When BaZn2AlGe (space group Fmm2, no. 42) is calculated with PET-OMat-S (machine-learned potential), the V/N is 22.7 Å³ per atom.
When SrLaCuGa (space group F-43m, no. 216) (fixed CaLaCuGa cell) is calculated with hybrid DFT (HSE06), the electronic density of states near the Fermi level (within about 0.2 eV) is 0.599 states/eV per atom and the avg. Fermi velocity vF is 4.866 10⁵ m/s.
We ran HSE06+BSE on beryllium oxide (space group P42/mnm, no. 136) (+1% uniaxial deformation along [110]) and found that its electron–hole binding energy of the lowest direct excitonic state is 0.734 eV and its index of refraction at 589 nm (excitons included) is 1.754. In experiments on unstrained BeO (bromellite (wurtzite type), P63mc), the refractive index is 1.719 (at 589 nm). In experiments on unstrained BeO (wurtzite, P63mc), the exciton binding energy is 175 meV, or 0.175 eV.
When Ta2Zr2Ru (space group I4/mmm) is calculated with DFT (PBEsol), the E_f is -0.11 eV per atom.